Mo2O3 (dimolybdenum trioxide) (space group R-3c) | r2SCAN+U | density: 6.62 g/cm^3
TiSe5 (space group Cmcm) | rev-vdW-DF2 | density: 5.05 g/cm^3 | decomposition energy (negative if stable): -11 meV atom⁻¹ | total density of states (TDOS) at E_F: 0.01 per eV per atom
SiO2 (silicon(IV) oxide) (space group I-42d) | r²SCAN | density: 2.24 g/cm^3 | decomposition energy (negative if stable): 6 meV atom⁻¹ | cohesive energy: 6.44 eV per atom; vs measured: SiO2 (amorphous, fused quartz): density 2200 kg/m³ (298 K); SiO2 (α-quartz, P3221): cohesive energy 1859 kJ/mol (298 K, enthalpy of atomisation from thermochemical data)
CaMnAl2O6 (space group P2_1/c) | r2SCAN+U+rVV10 | density: 4.19 g/cm^3 | decomposition energy (negative if stable): 4 meV atom⁻¹
Zr3O2 (space group Pmn2_1) | r²SCAN | density: 7.00 g/cm^3 | decomposition energy (negative if stable): 92 meV atom⁻¹ | cohesive energy: 6.81 eV per atom | total density of states (TDOS) at E_F: 0.16 per eV per atom
MnPd2Zn3 (space group P4/mmm) | r²SCAN | density: 9.10 g/cm^3 | decomposition energy (negative if stable): 25 meV atom⁻¹ | cohesive energy: 3.05 eV per atom | total density of states (TDOS) at E_F: 0.42 per eV per atom
Ca4TiO5 (space group R-3m) | r2SCAN+U | density: 3.66 g/cm^3 | decomposition energy (negative if stable): 62 meV atom⁻¹
Au2SbI (space group C2/m) | r²SCAN | density: 8.56 g/cm^3 | decomposition energy (negative if stable): 62 meV atom⁻¹ | cohesive energy: 2.74 eV per atom | total density of states (TDOS) at E_F: 0.33 per eV per atom